TiCrRe2 (Fm-3m), wavelength: 633, thickness: 10
functional: GGA-PBE
mean absorption of a small sphere in water from 700 to 1350 nm: 3.2 μm² per μm³
mean ε2 of the transitions between bands from 800 to 2500 nm: 83.4